LaZr2Pd9 (P4/mmm) by r²SCAN → electrons per atom (filled shells, La 5d) 2.2, band centre from the Fermi level (filled shells, La 5d) -3.27 eV, electrons per atom (filled shells, La 4f) 0.3, band centre from the Fermi level (filled shells, La 4f) -2.87 eV, electrons per atom (filled shells, Zr 4d) 2.7, band centre from the Fermi level (filled shells, Zr 4d) -3.43 eV
C17H15ClCuN2O2 (P-1) by r2SCAN+rVV10 → electrons per atom (filled shells, N 2p) 3.3, band centre from the valence band top (filled shells, N 2p) -5.34 eV, electrons per atom (filled shells, H 1s) 0.6, band centre from the valence band top (filled shells, H 1s) -6.05 eV, electrons per atom (filled shells, Cu 3d) 9.2, band centre from the valence band top (filled shells, Cu 3d) -2.42 eV
Pd5Zn2As (Pbam) by r²SCAN → electrons per atom (filled shells, Pd 4d) 9.4, band centre from the Fermi level (filled shells, Pd 4d) -3.28 eV, electrons per atom (filled shells, Zn 3d) 10, band centre from the Fermi level (filled shells, Zn 3d) -7.46 eV, electrons per atom (filled shells, As 4s) 1.6, band centre from the Fermi level (filled shells, As 4s) -12.32 eV
Sr3LaTa3O12 (R3m) by r²SCAN → electrons per atom (filled shells, O 2p) 5.0, band centre from the valence band top (filled shells, O 2p) -2.07 eV
Rb3PaU2S6 (C2/m) by r2SCAN+rVV10 → electrons per atom (filled shells, U 5f) 3.0, band centre from the Fermi level (filled shells, U 5f) -1.02 eV, electrons per atom (filled shells, S 3p) 4.7, band centre from the Fermi level (filled shells, S 3p) -4.22 eV
La7GeBi2N2 (I4/mmm) by r2SCAN+rVV10 → electrons per atom (filled shells, N 2p) 3.8, band centre from the Fermi level (filled shells, N 2p) -3.44 eV
Ca2Ir2In3Ge (Cm) by r²SCAN → electrons per atom (filled shells, Ir 5d) 8.3, band centre from the Fermi level (filled shells, Ir 5d) -2.39 eV, electrons per atom (filled shells, In 5s) 1.2, band centre from the Fermi level (filled shells, In 5s) -5.76 eV, electrons per atom (filled shells, In 5p) 2.3, band centre from the Fermi level (filled shells, In 5p) -2.93 eV
C8H16Au2N8Pt (P-1) by r2SCAN+rVV10 → electrons per atom (filled shells, Pt 5d) 8.5, band centre from the valence band top (filled shells, Pt 5d) -2.76 eV, electrons per atom (filled shells, Au 5d) 9.5, band centre from the valence band top (filled shells, Au 5d) -3.88 eV, electrons per atom (filled shells, C 2p) 2.7, band centre from the valence band top (filled shells, C 2p) -5.97 eV
La5Pt6In11 (Cmmm) by r²SCAN → electrons per atom (filled shells, In 5s) 1.1, band centre from the Fermi level (filled shells, In 5s) -6.02 eV, electrons per atom (filled shells, In 5p) 2.0, band centre from the Fermi level (filled shells, In 5p) -3.10 eV
Ca2IrAl (R3m) by r2SCAN+rVV10 → electrons per atom (filled shells, Ir 5d) 8.6, band centre from the Fermi level (filled shells, Ir 5d) -2.62 eV, electrons per atom (filled shells, Al 3p) 2.4, band centre from the Fermi level (filled shells, Al 3p) -2.98 eV
SrRu3Sn6 (Cmcm) by r²SCAN → electrons per atom (filled shells, Ru 4d) 7.6, band centre from the Fermi level (filled shells, Ru 4d) -2.23 eV, electrons per atom (filled shells, Sn 5s) 1.5, band centre from the Fermi level (filled shells, Sn 5s) -7.39 eV, electrons per atom (filled shells, Sn 5p) 2.6, band centre from the Fermi level (filled shells, Sn 5p) -3.02 eV
ι-Ce7O12 by r2SCAN+U → electrons per atom (filled shells, Ce 5d) 1.3, band centre from the Fermi level (filled shells, Ce 5d) -4.47 eV, electrons per atom (filled shells, Ce 4f) 1.0, band centre from the Fermi level (filled shells, Ce 4f) -1.28 eV, electrons per atom (filled shells, O 2p) 4.7, band centre from the Fermi level (filled shells, O 2p) -3.80 eV